DFT-r2SCAN predicts that Au (space group P4_132, #213) has a flatness of the equilibrium shape of 1 and an elongation of the equilibrium shape of 1.